Computed values

reaction Ni(Me-amd)2(g) + 2 SiH(CH3)3(g) → Ni(s) + 2 [CH3][N]1[SiH]2[N]([CH3])[C]12[CH3](g) + 3 C2H6(g), Me-amd: N,N'-dimethylacetamidinate by optB88-vdW//rev-vdW-DF2 (remark: this method missed its lab check, putting depositions too far uphill) => ΔE$_{el}$ for the reaction 1.21 eV, Gibbs free energy of reaction at 200 °C and 1 bar partial pressure of each gas -0.06 eV, Gibbs free energy of reaction at 300 °C and 1 bar partial pressure of each gas -0.33 eV, Gibbs free energy of reaction at 400 °C and 1 bar partial pressure of each gas -0.59 eV
cubic InP [F-43m], substitutional C impurity at the P site neighboring a vacancy on the P sublattice (C$_\text{P}$–V$_\text{P}$), charge +1, spin 1/2, about Cs symmetry, nucleus: In with 3 P at 2.52 Å, 4.43 Å from the atom with the most spin, mean of 2 alike by DD-PBE0 on HSE06 geometries (remark: this charge is never the stable one) => local spin population from Voronoi analysis 0.151 electrons